[HSE06+D3(BJ)] CuCl3 in C2/m: calculated energy band gap = 1.6 eV
[DFT-PBEsol] ordered Hg0.25Zn0.75S0.5Te0.5 in R3m: calculated energy band gap = 0.0 eV